DFT results

hexagonal NiCu9 [P-6m2], +1% uniaxial deformation along [11-20]
functional: PBEsol
mean transverse strain: -0.293 %

hexagonal SiGe [P63/mmc]
functional: PBEsol
density of states within about 0.2 eV of the Fermi level: 0.366 states/eV per atom
mean Fermi velocity: 11.02 10⁵ m/s
energy relative to the P3m1 structure: 249.3 meV/atom

tetragonal CdSnO2 [P4/nmm], under 6 GPa pressure
functional: PW91
density of states within about 0.2 eV of the Fermi level: 0.181 states/eV per atom

CdZnGa4O8 [F-43m], +1.2% uniaxial strain along [110]
functional: PBE
remark: doubtful
hole mass (harmonic mean over directions): 1.944 m_e